| Compound | Theory | Remark | per-path rate constant for hopping along the foot of the step at 25 °C [s⁻¹] | per-path rate constant for hopping along the foot of the step at 100 °C [s⁻¹] | per-path rate constant for hopping along the foot of the step at 250 °C [s⁻¹] | per-path rate constant for hopping along the foot of the step at 400 °C [s⁻¹] |
|---|---|---|---|---|---|---|
| single niobium adatom at the B-type step edge, with its triangular microfacet, on titanium (0001) | transition-state theory on RPBE with PBEsol's prefactor | the same calculation in r2SCAN+rVV10 missed its lab check on barriers; the adatom is metastable, as it's lower once it enters or rearranges the surface | 1e+07 | 1.2e+08 | 2.2e+09 | 1.1e+10 |
| single silver adatom at the B-type step edge, with its triangular microfacet, on zinc (0001) | transition-state theory on r2SCAN+rVV10 | this method missed its lab check on barriers | 1.8e+07 | 1.8e+08 | 2.6e+09 | 1.1e+10 |